Crystal	Case	Theory	Remark	Result
InGaZnO4 (amorphous, quench rate = 270 K/ps)	Zn atom (bonded to 3 O; to 4 O without the defect; 2.43 Å from the defect) at an O vacancy holding one H (charge -1; as H on metal; the missing O was bonded to 1 In, 1 Ga and 2 Zn; nearest metals Ga at 1.9 Å, Zn at 2.4 Å, Zn at 2.5 Å, In at 2.9 Å and Ga at 3.4 Å)	DFT (r2SCAN)	not checked against measurements; a learned potential made the glass; it may ionize in a larger cell; metals trap two of the electrons, and in HSE06 such forms are almost never as stable as charge +1; without the cell's charged background, about 0.2 eV higher per unit of positive charge; with the core hole its sign may differ	initial-state Zn 1s core-level shift (CLS) from the mean Zn binding energy in the defect-free film -0.06 eV; initial-state contribution to the Zn 1s binding energy shift, referenced to the same atom with no defect present 0.56 eV
surface reaction CH2CH_ads → C2H2_ads + H_ads on IrAl(110), Al/Ir termination	-	r2SCAN+rVV10//rev-vdW-DF2	the same calculation in rev-vdW-DF2 missed its lab check	forward activation barrier from the adsorbed reactant 0.51 eV